First-principles data

* B1 O3 V1 in R-3c, temperature: 300, grain: 50: Boltzmann equation in PET-OMat, on a structure that the potential relaxed and DFT didn't orientationally averaged lattice thermal conductivity κ_lat with grain-boundary scattering (d = 50 nm, T = 300 K, ML potential, BTE) 16.47 W/(m K)
* TiTa3O6 in R-3, temperature: 300, grain: 50: Boltzmann equation in PET-MAD, on a structure that the potential relaxed and DFT didn't orientationally averaged lattice thermal conductivity κ_lat with grain-boundary scattering (d = 50 nm, T = 300 K, ML potential, BTE) 2.65 W/(m K)